DFT results

## HfAuGa (space group F-43m)
HSE06 results
average volume per atom: 20.2 Å3/atom

## Sr8RuIr3 (space group Pm-3m)
rVV10 results
average volume per atom: 32.1 Å3/atom

## PtTa (space group Cmcm), biaxial ε_∥ = +1.5%, (010) plane
BEEF-vdW results
calculated energy band gap: 0.00 eV
experiment: unstrained PtTa (phase not stated): band gap 0 eV (a metal, no gap)

## InAl4PAs4 (space group R3m), +0.75% uniaxial strain along [0001]
OFR2 results
average volume per atom: 23.3 Å3/atom

## Ge2Sn5Si (space group Cmm2)
GFN1-xTB (tight binding) results
remark: doubtful: it relaxed to a cell whose proportions differ from the given one's by over 8%
average volume per atom: 30.3 Å3/atom

## ZnCd2Se3 (space group P3m1), -1% uniaxial strain along [0001]
PET-OMAD-S (machine-learned potential) results
strain energy E_s: 0.552 meV/atom
uniaxial stress σ (positive in tension): -0.685 GPa

## D022 vanadium trialuminide, +1.6% uniaxial deformation along [100]
GGA-PBEsol results
lowest optical phonon frequency at Γ (imaginary shown as negative): 219.6 1/cm

## Mo2TiWTe8 (space group Pmm2), pressurized to 0.5 GPa
r2SCAN+rVV10 results
average volume per atom: 25.6 Å3/atom

## Ga2CdSc3 (space group P4/mmm)
PET-OMAD-S (machine-learned potential) results
second-order elastic constant C44: 68.23 GPa
isotropic Poisson ratio (VRH): 0.307
polycrystalline P-wave velocity: 4.677 km s⁻¹
speed of sound (shear waves, polycrystal): 2.466 km s⁻¹
Debye temperature (elastic): 307.1 K

## SrCaCdTeO6 (space group Cm)
MACE-MPA-0+D3(BJ) (machine-learned potential) results
ΔE_f: -2.19 eV/atom

## PbZnAg2S4 (space group I-4)
HSE06 results
calculated E_g^dir: 0.842 eV
hole effective mass (harmonic mean over directions): 0.322 m_e

## Ra3BaF8 (space group Pm-3m)
r2SCAN-L results
hole effective mass (harmonic mean over directions): 3.497 m_e
mixing energy relative to RaF2 and BaF2 in the Fm-3m structure: 2.458 meV/atom